{"formula": "GaAs", "sg": "F-43m", "case": "ordered alloy with B on 1 of 8 Ga sites, neutral Ga7BAs8 cell of symmetry F-43m, in tension along [111], other stresses relaxed", "xc": "DFT (r2SCAN)", "remark": "the structure may change to another form before the highest stress", "longest B-As distance (among the unstrained crystal's neighbours, at the highest stress) [Å]": 3.64}